DFT results

Pca21 Hf0.5Zr0.5O2 with S replacing 1.56% of the anions, stress-free, one quasi-random Hf16Zr16O63S cell, single domain, axis 1 the long one and 3 along the polarization as counted from fluorite
functional: DFT (PBEsol)
remark: not checked against measurements
piezoelectric constant d33: -2.6 pm/V
piezoelectric constant d31: -2.3 pm/V
piezoelectric constant d32: -2.5 pm/V
piezoelectric constant d15: -2.8 pm/V
piezoelectric constant d24: 9.1 pm/V
piezoelectric constant d33,f of a clamped film (along c): -4.14 pm/V

polar Pca2₁ ZrO2 with cation-site fractions of 6.25% Sc and 3.12% W, stress-free, one quasi-random Zr29Sc2WO64 cell, single domain, axis 1 the long one and 3 along the polarization as counted from fluorite
functional: r²SCAN+rVV10
remark: not checked against measurements
piezoelectric constant d33: -2.8 pm/V
piezoelectric constant d31: -3.9 pm/V
piezoelectric constant d32: -3.0 pm/V
piezoelectric constant d15: -3.6 pm/V
piezoelectric constant d24: 8.3 pm/V
piezoelectric constant d33,f of a clamped film (along c): -4.82 pm/V